Within r2SCAN+rVV10, a Cl atom (in CH3Cl3W; bonded to W; accepting an H bond from O; one of 3 alike) of the adsorbed product of the step O-WCl4* + AlMe3 → O-WMeCl3* + AlMe2Cl (earlier: WCl5 binds at O-H and loses Cl as HCl) on OH-terminated α-cristobalite SiO2(101) bearing 4.9 single Si–OH groups per square nanometer (adsorbed at a surface density of 0.61 × 10¹⁴ per cm²) (remark: the product may have lower forms) is found to have a bond length Cl-W of 2.36 Å, a hydrogen-bond length from H to its acceptor (accepted from O) of 2.08 Å and a height above the adsorbate-free surface's top heavy atom of 1.7 Å.